Simulation summary

monoclinic HfO2 [P21/c], Fe on Hf's site, charge 0, spin 2, about C1 symmetry, nucleus: Hf with 7 O at 2.04 to 2.23 Å, 3.13 Å from the atom with the most spin by HSE06 (remark: hardly checked against measurements for such a metal; the ground state is unsure; the isotropic part lacks core polarization) -> isotropic ¹⁷⁷Hf hyperfine coupling a 5.08 MHz, axial ¹⁷⁷Hf hyperfine coupling b (A∥ = a + 2b) 0.50 MHz
disordered RuO2 layer on Ru(0001), with 3.8 OH per nm² (a model of ruthenium's native oxide), reaction pyridine → C5H4N* + H* (by C-H scission), 1.57 nm² supercell by RPBE//r2SCAN+rVV10 (remark: not checked against measurements; its electronic state is in doubt; one patch of a glass that a learned potential made) -> reaction energy (from the separated reactants to the adsorbed products) 1.26 eV
aqueous SiF3-Si(SiH3)3, before any attack on the bond shown by the dash by ωB97M-V/SMD//B3LYP-D4 -> Si-Si Wiberg bond order (bond to the leaving group) 0.93, intrinsic atomic orbital charge on the central Si 1.72 e, intrinsic atomic orbital charge on the leaving Si -0.29 e, HOMO energy -10.088 eV, LUMO energy (may be a diffuse state) 0.757 eV
free-standing rutile (P42/mnm) TiO2(101) slab with 2 cation layers, without adsorbed species by r2SCAN on r2SCAN+rVV10 geometries (remark: not checked against measurements; these methods wrongly put other TiO2 phases below rutile) -> energy relative to the bulk rutile (P42/mnm) phase 857.6 meV per cation
clean amorphous InGaZnO4, surface Ga atom (bonded to 3 O, and to Co of the adsorbate; 1.9 Å below the adsorbate-free surface's top heavy atom) beside intact adsorbed CoCp(CO)2, at a coverage of 0.86/nm² by PBEsol ΔSCF on r2SCAN+rVV10 geometries (remark: its lab check passed, but had no case like this; one small patch, and a learned potential made the glass; a bond of the surface opens) -> core-level Ga 2p3/2 binding-energy shift (relative to the substrate's own line) -0.37 eV
amorphous In-Zn oxide (In:Zn = 1:2), O atom (neighbours Zn at 1.91 Å (which has 4 O), In at 2.20 Å (5 O), In at 2.21 Å (6 O), In at 2.26 Å (4 O); 1.77 Å from the defect) at an O vacancy (charge +1; the missing O was bonded to 1 In and 3 Zn; nearest metals Zn at 1.7 Å, In at 1.8 Å, Zn at 2.2 Å, Zn at 2.7 Å and In at 3.2 Å) by HSE06 on r2SCAN geometries (remark: a learned potential made the glass; it may ionize in a larger cell; this form is never the stable one in HSE06) -> net s spin on the atom (in its PAW sphere) 0.012 electrons, net p spin on the atom (in its PAW sphere) 0.045 electrons
layer of O(ads) on Si-terminated hex-MoSi2(10-11), surface cell area 1.07 nm² by RPBE//rev-vdW-DF2 (remark: not checked against measurements; the surface itself rearranges; may be far too high, as forms that rebuild the surface were set aside) -> mean formation energy per adsorbate (23.4 per nm², against O2(g)) -2.98 eV
wurtzite GaN [P63mc], Ge on Ga's site next to a vacancy of Ga, charge +1, spin 3/2, about C1 symmetry, nucleus: Ga with 4 N at 1.93 to 1.94 Å, 1.94 Å from the atom with the most spin by HSE06 (remark: the ground state is unsure; the isotropic part lacks core polarization) -> isotropic ⁶⁹Ga hyperfine coupling a -32.8 MHz, axial ⁶⁹Ga hyperfine coupling b (A∥ = a + 2b) 1.04 MHz
Zr at the (530)[001] Σ17 symmetric tilt GB in bcc Mo, segregation site: most open Mo, boundary area per solute atom = 0.87 nm² by r2SCAN (remark: this method missed its lab check) -> segregation energy from a substitutional site in bulk Mo (negative if bound) -0.72 eV
the gas-phase dissociation GeF2(NH2) → GeF(NH2) + F by PBE0-D3(BJ)//ωB97X-D3(BJ) (remark: not checked against measurements) -> bond dissociation energy at 0 K 3.13 eV
gas-phase reaction Mg(iPr-amd)2 + NH3 → Mg(NH2)(iPr-amd) + HiPr-amd, iPr-amd: N,N'-diisopropylacetamidinato by transition-state theory on r2SCAN-D4//PBE0-D3(BJ) (remark: not checked against measurements; the saddle lies below the separated products; the reactants first form a complex; the barrier from the reactants' complex may be much higher) -> log10 of the rate per molecule in s⁻¹ under 100 Pa of the co-reactant (200 °C) -3.0, log10 of the rate per molecule in s⁻¹ under 100 Pa of the co-reactant (300 °C) -0.6, log10 of the rate per molecule in s⁻¹ under 100 Pa of the co-reactant (400 °C) 1.1
gas-phase dissociative ionization e⁻ + Zr(OMe)4(CO) → Zr(OMe)3(CO)⁺ + OCH3 + 2 e⁻ by ωB97M-V//ωB97X-D3(BJ) (remark: not checked against measurements) -> thermochemical threshold energy at 0 K 9.85 eV
RuO2* → RuO* + O* on Ru(0001) already carrying 5.9 × 10¹⁴ I adatoms/cm², surface cell area 1.02 nm² by optB88-vdW//rev-vdW-DF2 (remark: this method puts whole depositions too far uphill) -> reaction energy (each species adsorbed separately) -0.56 eV
bare α-quartz SiO2(0001), closed by siloxane bridges by HSE06 ΔSCF on r2SCAN+rVV10 geometries (remark: its lab check passed, but had no case like this) -> core-level Si 2p3/2 binding energy (interior line, about 4 Å deep, from the vacuum level, calibrated to one measured line) 109.04 eV, core-level O 1s binding energy (interior line, about 4 Å deep, from the vacuum level, calibrated to one measured line) 538.30 eV
single Au adatom on clean Ge(100)-p(2×2) with buckled dimers, unreacted with the surface by HSE06+D3(BJ)//r2SCAN+rVV10 (remark: the same calculation in r2SCAN+rVV10 missed its lab check; may include a change of the surface itself) -> binding energy against the free atom (positive if bound) 2.79 eV
Au_6 on TiN(111) with the next N plane completely substituted by NH groups, unreacted with the surface by r2SCAN+rVV10 (remark: this method missed its lab check; a larger cell may hold a lower, longer shape; an idealized termination) -> energy of the heaped or upright form less the flat-lying form 0.10 eV
isolated neutral Cd–Tl diatomic system, lowest-energy electronic solution found, vs. two non-interacting atoms by scalar-relativistic Hartree-Fock (remark: not checked against measurements; lacks spin-orbit coupling, which matters here) -> interaction energy (1.2 Å apart) 147.0 eV, interaction energy (1.3 Å apart) 96.56 eV, interaction energy (1.4 Å apart) 63.48 eV, interaction energy (1.5 Å apart) 42.03 eV, interaction energy (1.6 Å apart) 28.09 eV, interaction energy (1.8 Å apart) 13.01 eV
a-Hf2Si2O5N2, reaction Si-N + NH3 → Si-NH2 + H-N of one molecule with one Si-N bond, at one 1.78 Å bond picked for a low transition state and for a low product, with the attacked Si bonded to 3 O and 1 N, and the leaving N to 3 Si at angles of 116° and 120° to the bond by r2SCAN on r2SCAN+rVV10 geometries (remark: barely checked against measurements; a learned potential made the glass; probably about 0.2 eV too low, to judge by coupled cluster on molecules; the search is unsure in glasses with a metal) -> transition-state energy (relative to the free gas and the empty glass) 0.40 eV, activation barrier (from the molecule's lowest state beside the bond) 0.25 eV
isolated neutral P–Pd diatomic system, energetically most favorable electronic state identified by scalar-relativistic r2SCAN -> energy of the next electron configuration found above the lowest (1.8 Å apart) 0.07 eV, energy of the next electron configuration found above the lowest (2 Å apart) 0.21 eV
Si(100)-(2×1), with one OH and one H on each dimer, and every OH on the same side of the row, band of the rock of CH3 bonded to Si (mixed with the antisymmetric Si-C stretch of CH3 bonded to Si; the 3rd highest in wavenumber of 3 such; 3 modes per cell) at the reacting site after the step O-H* + SiMe3(NMe2) → O-SiMe3* + HNMe2, 1.2 nm² cell by r2SCAN+rVV10 (remark: the product may have lower forms) -> harmonic wavenumber of the band's lowest mode 664 cm-1, harmonic wavenumber of the band's highest mode 688 cm-1
amorphous InGaZnO_x (In/Ga/Zn molar ratio 2/1/1), Zn atom (neighbours O at 1.95, 1.95 and 2.14 Å; nearest metal In at 2.77 Å; 1.69 Å from the defect) with the most spin in its sphere at an O vacancy (charge +1; the missing O was bonded to 1 In, 1 Ga and 1 Zn; nearest metals Zn at 1.7 Å, Ga at 2.0 Å, In at 2.2 Å, Ga at 2.8 Å and Zn at 3.5 Å) by r2SCAN (remark: not checked against measurements; a learned potential made the glass; it may ionize in a larger cell; the isotropic part lacks core polarization; this form is never the stable one in HSE06) -> isotropic ⁶⁷Zn hyperfine coupling 464 MHz, principal ⁶⁷Zn hyperfine value (smallest in size) 452 MHz, principal ⁶⁷Zn hyperfine value (middle in size) 454 MHz, principal ⁶⁷Zn hyperfine value (largest in size) 486 MHz
gas-phase fragmentation of the Ti(O)H⁻ anion to O⁻ and neutral TiH by ωB97M-V//ωB97X-D3(BJ) (remark: not checked against measurements; unsure, as CCSD(T) disagrees) -> dissociation energy at 0 K 6.48 eV
gaseous SnH3(SiH3)⁻, doublet, anion of: trihydrido(silyl)tin by ωB97X-D3(BJ) (remark: the ion is at best metastable) -> highest Hirshfeld spin population on one lone H on the central Sn 0.17, Hirshfeld spin population on the silyl ligand 0.44
antiparallel bilayer SnSe2 with eclipsed interfacial anions (AbC CbA stacking), strain: -4% biaxial, stacking order: bottom → top, anions: uppercase by rev-vdW-DF2 (remark: not checked against measurements; sensitive to the choice of valence shells) -> energy relative to AbC AcB stacking 83.74 meV per unit cell, interlayer spacing between the facing atomic planes 3.759 Å